Crystal	Symmetry	System	Method	Remark	Result
beta-Ga<sub>2</sub>O<sub>3</sub>	-	(Mg<sub>Ga</sub>–Zn<sub>Ga</sub>) defect complex, in its lowest form at each charge	HSE06	the pair may not be bound; not checked against measurements	variation in defect formation energy with Fermi level at the top of the valence band, charge state -2, isotropic volume change of -1.5% 115 meV; variation in defect formation energy with Fermi level at the top of the valence band, charge state -2, isotropic volume change of +1.5% -119 meV; change in defect formation energy at -2% biaxial strain in the (001) plane for charge state -2, with the Fermi level at the VBM 193 meV; change in defect formation energy at +2% biaxial strain in the (001) plane for charge state -2, with the Fermi level at the VBM -445 meV; ΔE^f (q = -2, E<sub>F</sub> = E<sub>v</sub>, σ ∥ [100], ε = -1%) 26 meV; ΔE^f (q = -2, E<sub>F</sub> = E<sub>v</sub>, σ ∥ [100], ε = +1%) -31 meV
AlN	-	(Sc<sub>Al</sub>–Y<sub>Al</sub>) defect complex, in its lowest form at each charge	HSE06	not checked against measurements	ΔE^f (q = 0, hydrostatic, ΔV/V<sub>0</sub> = -1.5%) 386 meV; ΔE^f (q = 0, hydrostatic, ΔV/V<sub>0</sub> = +1.5%) -376 meV; formation energy at -2% (001) biaxial strain relative to the unstrained crystal, q = 0 966 meV; formation energy at +2% (001) biaxial strain relative to the unstrained crystal, q = 0 -994 meV; ΔE<sub>form</sub> (-1% strain, uniaxial stress ∥ [100], q = 0, most stable orientation) 168 meV; ΔE<sub>form</sub> (+1% strain, uniaxial stress ∥ [100], q = 0, most stable orientation) -184 meV
GaN	-	(Sn<sub>Ga</sub>–F<sub>i</sub>) defect complex, in its lowest form at each charge	HSE06	not checked against measurements	ΔE^f (q = 0, hydrostatic, ΔV/V<sub>0</sub> = -1.5%) 264 meV; ΔE^f (q = 0, hydrostatic, ΔV/V<sub>0</sub> = +1.5%) -253 meV; formation energy at -2% (001) biaxial strain relative to the unstrained crystal, q = 0 568 meV; formation energy at +2% (001) biaxial strain relative to the unstrained crystal, q = 0 -526 meV; ΔE<sub>form</sub> (-1% strain, uniaxial stress ∥ [100], q = 0, most stable orientation) 86 meV; ΔE<sub>form</sub> (+1% strain, uniaxial stress ∥ [100], q = 0, most stable orientation) -96 meV
HfO<sub>2</sub>	No. 29	(Ta<sub>Hf</sub>–H<sub>i</sub>) defect complex, in its lowest form at each charge	HSE06	the pair may not be bound; not checked against measurements	variation in defect formation energy with Fermi level at the top of the valence band, charge state +2, isotropic volume change of -1.5% -31 meV; variation in defect formation energy with Fermi level at the top of the valence band, charge state +2, isotropic volume change of +1.5% 12 meV; change in defect formation energy at -2% biaxial strain in the (001) plane for charge state +2, with the Fermi level at the VBM -18 meV; change in defect formation energy at +2% biaxial strain in the (001) plane for charge state +2, with the Fermi level at the VBM -32 meV; ΔE^f (q = +2, E<sub>F</sub> = E<sub>v</sub>, σ ∥ [100], ε = -1%) 45 meV; ΔE^f (q = +2, E<sub>F</sub> = E<sub>v</sub>, σ ∥ [100], ε = +1%) -50 meV
Si	-	(Pt<sub>Si</sub>–Na<sub>i</sub>) defect complex, in its lowest form at each charge	HSE06	the spin is unsure	variation in defect formation energy with Fermi level at the top of the valence band, charge state +1, isotropic volume change of -1.5% 118 meV; variation in defect formation energy with Fermi level at the top of the valence band, charge state +1, isotropic volume change of +1.5% -115 meV; change in defect formation energy at -2% biaxial strain in the (001) plane, most favorable orientation, charge state +1, Fermi level at the VBM -20 meV; change in defect formation energy at +2% biaxial strain in the (001) plane, most favorable orientation, charge state +1, Fermi level at the VBM -179 meV; change in defect formation energy at -1% strain under uniaxial stress along [110] for charge state +1, most favorable orientation, Fermi level at the VBM 49 meV; change in defect formation energy at +1% strain under uniaxial stress along [110] for charge state +1, most favorable orientation, Fermi level at the VBM -80 meV
4H-SiC	-	(Be<sub>Si</sub>–Mg<sub>Si</sub>) defect complex, in its lowest form at each charge	HSE06	the spin is unsure; not checked against measurements	variation in defect formation energy with Fermi level at the top of the valence band, charge state -1, isotropic volume change of -1.5% 114 meV; variation in defect formation energy with Fermi level at the top of the valence band, charge state -1, isotropic volume change of +1.5% -129 meV; change in defect formation energy at -2% biaxial strain in the (001) plane for charge state -1, with the Fermi level at the VBM -100 meV; change in defect formation energy at +2% biaxial strain in the (001) plane for charge state -1, with the Fermi level at the VBM -324 meV; change in defect formation energy at -1% strain under uniaxial stress along [100] for charge state -1, most favorable orientation, Fermi level at the VBM -160 meV; change in defect formation energy at +1% strain under uniaxial stress along [100] for charge state -1, most favorable orientation, Fermi level at the VBM -136 meV
C	No. 227	(Be<sub>C</sub>–O<sub>C</sub>) defect complex, in its lowest form at each charge	HSE06	-	variation in defect formation energy with Fermi level at the top of the valence band, charge state -2, isotropic volume change of -1.5% 271 meV; variation in defect formation energy with Fermi level at the top of the valence band, charge state -2, isotropic volume change of +1.5% -271 meV; change in defect formation energy at -2% biaxial strain in the (001) plane, most favorable orientation, charge state -2, Fermi level at the VBM 128 meV; change in defect formation energy at +2% biaxial strain in the (001) plane, most favorable orientation, charge state -2, Fermi level at the VBM -1265 meV; change in defect formation energy at -1% strain under uniaxial stress along [110] for charge state -2, most favorable orientation, Fermi level at the VBM -58 meV; change in defect formation energy at +1% strain under uniaxial stress along [110] for charge state -2, most favorable orientation, Fermi level at the VBM -430 meV
alpha-Al<sub>2</sub>O<sub>3</sub>	No. 167	(Ge<sub>Al</sub>–Hf<sub>Al</sub>) defect complex, in its lowest form at each charge	HSE06	not checked against measurements	variation in defect formation energy with Fermi level at the top of the valence band, charge state -2, isotropic volume change of -1.5% 701 meV; variation in defect formation energy with Fermi level at the top of the valence band, charge state -2, isotropic volume change of +1.5% -692 meV; change in defect formation energy at -2% biaxial strain in the (001) plane for charge state -2, with the Fermi level at the VBM 1870 meV; change in defect formation energy at +2% biaxial strain in the (001) plane for charge state -2, with the Fermi level at the VBM -2221 meV; ΔE^f (q = -2, E<sub>F</sub> = E<sub>v</sub>, σ ∥ [100], ε = -1%) 316 meV; ΔE^f (q = -2, E<sub>F</sub> = E<sub>v</sub>, σ ∥ [100], ε = +1%) -400 meV